Electron transport in olivine-type Mg<sub>2</sub>GeS<sub>4</sub> was studied in HSE06 with spin–orbit coupling, where its Seebeck coefficient at 300 K (doping 1e+18 per cm³) equals -485 μV/K, its Seebeck coefficient at 300 K (doping 1e+19 per cm³) equals -291 μV/K, its Seebeck coefficient at 300 K (doping 1e+20 per cm³) equals -128 μV/K and its Seebeck coefficient at 300 K (doping 1e+21 per cm³) equals -32 μV/K.

Electrons in Y2ZnTiO6 (P21/c) was studied in r2SCAN with spin–orbit coupling, where its Seebeck coefficient at 300 K (doping 1e+18 per cm³) equals -582 μV/K, its Seebeck coefficient at 300 K (doping 1e+19 per cm³) equals -386 μV/K, its Seebeck coefficient at 300 K (doping 1e+20 per cm³) equals -200 μV/K and its Seebeck coefficient at 300 K (doping 1e+21 per cm³) equals -78 μV/K.

Within HSE06 with spin–orbit coupling, electron transport in CaSn<sub>2</sub>Se<sub>3</sub> (Immm, orthorhombic) is found to have a Seebeck coefficient at 300 K (doping 1e+18 per cm³) of -401 μV/K, a Seebeck coefficient at 300 K (doping 1e+19 per cm³) of -217 μV/K, a Seebeck coefficient at 300 K (doping 1e+20 per cm³) of -102 μV/K and a Seebeck coefficient at 300 K (doping 1e+21 per cm³) of -30 μV/K.

Electron transport in Cu<sub>2</sub>ScInO<sub>4</sub> (P-3m1, trigonal) was studied in HSE06 with spin–orbit coupling, where its Seebeck coefficient at 300 K (doping 1e+18 per cm³) equals -418 μV/K, its Seebeck coefficient at 300 K (doping 1e+19 per cm³) equals -227 μV/K and its Seebeck coefficient at 300 K (doping 1e+20 per cm³) equals -81 μV/K.